DFT-r2SCAN run on Hf3Ni3As4 in I-43d, cubic finished: energy above hull (E_hull) = 0.0 meV per atom, crystal binding energy relative to isolated atoms = 5.30 eV/atom, mass per unit volume = 10.62 g/cm^3, ΔHf (incl. SOC) = -0.848 eV/atom
DFT-r2SCAN run on Cs2PbTa6Cl18 in R-3, rhombohedral finished: splitting of the top two valence bands = 1.07 eV